Simulation summary

Ag8Sn3 (space group C2/m), Ga substituting for Sn (next to 11 Ag and 1 Sn), 1 in 9 by HSE06 -> density of states within about 0.4 eV of the Fermi energy 0.256 states/eV per atom
Zr2TiSe3Te3 (space group Cm) by r²SCAN+D3(BJ) -> density of states within about 0.4 eV of the Fermi energy 0.255 states/eV per atom
CaMg₅Sc₄ (space group P4/mmm), neutral vacant Sc site (next to 8 Mg and 6 Sc), periodic cell with 40 atoms by r²SCAN+D3(BJ)-ATM -> density of states within about 0.4 eV of the Fermi energy 0.974 states/eV per atom
Ni₆AuCu₂Sn₃ (space group I4/mmm), neutral vacant Ni site (8-fold site), periodic cell with 24 atoms by r2SCAN -> density of states within about 0.4 eV of the Fermi energy 0.558 states/eV per atom
BaSn₂Ge₂ (space group I4/mmm), neutral C in an interstitial position, periodic cell with 25 atoms by r2SCAN (remark: doubtful) -> density of states within about 0.4 eV of the Fermi energy 0.359 states/eV per atom
Ti4Pd (space group I4/mmm) by r²SCAN+SOC -> density of states within about 0.4 eV of the Fermi energy 1.209 states/eV per atom
CaMg₈Rh₄ (space group C2/m), neutral vacant Rh site, periodic cell with 26 atoms by PBEsol -> density of states within about 0.4 eV of the Fermi energy 0.495 states/eV per atom
TaIrSi (space group Pnma), Hf-for-Ta substitution, 1-in-8 replacement by optPBE-vdW -> density of states within about 0.4 eV of the Fermi energy 0.356 states/eV per atom
Be₂ZnCdSi₄P₈ (space group C2) by optB86b-vdW -> density of states within about 0.4 eV of the Fermi energy 0.103 states/eV per atom
Ca2Ni3CuSi2 (space group P3m1), neutral N interstitial, 32-atom cell by vdW-DF2 -> density of states within about 0.4 eV of the Fermi energy 0.488 states/eV per atom
MgScZr₂C (space group P4/mmm), O-for-C substitution, 1-in-6 replacement by PBEsol -> density of states within about 0.4 eV of the Fermi energy 0.653 states/eV per atom
1T-silicon ditelluride (space group P3̄m1), Al-for-Si substitution, doped with 4.17% aluminum by HSE06+D3(BJ) -> density of states within about 0.4 eV of the Fermi energy 0.346 states/eV per atom
L12 VCo₃ by r²SCAN+SOC -> density of states within about 0.4 eV of the Fermi energy 0.793 states/eV per atom
HfZr₅Al₆ (space group Imm2), two solute atoms near each other by PBEsol -> density of states within about 0.4 eV of the Fermi energy 0.794 states/eV per atom, pairwise interaction energy ΔE_int (positive = repulsive) 0.003 eV
CrCuAl₂ (space group P4/mmm) by LDA -> density of states within about 0.4 eV of the Fermi energy 0.552 states/eV per atom, spin polarisation of the electronic states near the Fermi level 9.71 %, largest atomic spin magnetic moment 2.104 μB
Ba₂AgZn₃ (space group Fmmm), Cd-for-Ag substitution, 1-in-4 replacement by PBEsol -> density of states within about 0.4 eV of the Fermi energy 0.700 states/eV per atom
GeSi₃C₃Sn (space group Amm2) by r²SCAN+D3(BJ)-ATM -> density of states within about 0.4 eV of the Fermi energy 0.080 states/eV per atom
ordered Hf₀.₆₂₅Zr₀.₃₇₅C (space group P3m1), vanadium-for-Zr substitution (site 2 of 3), 1-in-9 replacement by r2SCAN -> density of states within about 0.4 eV of the Fermi energy 0.230 states/eV per atom
Ca₃Pt₇Al₂ (space group C2/m), neutral vacant Ca site (20-fold site), periodic cell with 36 atoms by r²SCAN+SOC -> density of states within about 0.4 eV of the Fermi energy 0.437 states/eV per atom
Zr₃Pt₂AuAl₃ (space group P31m), Fe-for-Pt substitution, 1-in-6 replacement by LDA -> density of states within about 0.4 eV of the Fermi energy 0.496 states/eV per atom
La₂Ag₄ZnGa₃ (space group P4̄m2), neutral Ga-on-Ag antisite defect (site 1 of 3), periodic cell with 30 atoms by HISS -> density of states within about 0.4 eV of the Fermi energy 0.460 states/eV per atom
La₂Pt₅Zn₅ (space group Pmmm) by BEEF-vdW -> density of states within about 0.4 eV of the Fermi energy 0.479 states/eV per atom
Sc5Sb4Bi (space group Immm) by LDA -> density of states within about 0.4 eV of the Fermi energy 0.220 states/eV per atom
ordered Sn₀.₅Ge₀.₁₂₅Si₀.₃₇₅ (space group R3m) by LDA (remark: doubtful: the average over energy may be far from the value at the Fermi level itself, and can even change the other way) -> density of states within about 0.4 eV of the Fermi energy 0.160 states/eV per atom
L12 Pt₃Ag, Pb-for-Ag substitution, doped with 12.5% lead by WC -> density of states within about 0.4 eV of the Fermi energy 0.899 states/eV per atom
HfNb₄MoN₆ (space group R3), W-for-Hf substitution, 1-in-4 replacement by r²SCAN+SOC -> density of states within about 0.4 eV of the Fermi energy 0.146 states/eV per atom
CuMo₇N₈ (space group P3m1), far configuration by BLYP -> density of states within about 0.4 eV of the Fermi energy 0.451 states/eV per atom
TcBr3 (space group Pmmn) by r2SCAN -> density of states within about 0.4 eV of the Fermi energy 0.860 states/eV per atom
Bi3Se4 (space group R-3m) by r²SCAN+D3(BJ) -> density of states within about 0.4 eV of the Fermi energy 0.355 states/eV per atom
Ti4Ni4Ge3Si (space group Pm), Au substituting for Ni (site 1 of 4), 1 in 8 by optB88-vdW -> density of states within about 0.4 eV of the Fermi energy 0.587 states/eV per atom
TaCo2Al (space group Fm-3m), In substituting for Ta, 1 in 8 by PBEsol -> density of states within about 0.4 eV of the Fermi energy 0.561 states/eV per atom, spin polarisation of the electronic states near the Fermi level 1.63 %, M_tot per cell 13.34 μB, largest atomic spin magnetic moment 0.936 μB
Ca4MgAg3 (space group P4/mmm) by HSE06 -> density of states within about 0.4 eV of the Fermi energy 0.633 states/eV per atom